Within rev-vdW-DF2, the (0001) facet of MnAu3 (P63/mmc) (11.7 Å thick film) (remark: not the ground state; doubtful) is found to have a spin polarisation near the Fermi level of -39.89 %.
Within r2SCAN meta-GGA, the point defect N_S (next to 1 Cu and 3 Ti) in Cu2Ti3CrS8 (R-3m) (sublattice concentration 1/16) (remark: not the ground state; doubtful) is found to have a spin polarisation near the Fermi level of -23.76 % and a total magnetization of the cell of 5.09 Bohr magnetons.
The point defect Eu_Ba (site 2 of 2) in Ba3Hf2BiO9 (P-3) (sublattice concentration 1/9) was studied in HSE06 hybrid DFT, where its spin polarisation near the Fermi level equals 97.07 %, its total magnetization of the cell equals 4 Bohr magnetons and its largest on-site spin moment equals 6.321 Bohr magnetons.
Within r2SCAN+rVV10, the point defect Pd_Co in ZrCoNiSn (F-43m) (sublattice concentration 1/8) is found to have a spin polarisation near the Fermi level of -50.04 %, a total magnetization of the cell of 12.27 Bohr magnetons and a largest on-site spin moment of 1.556 Bohr magnetons.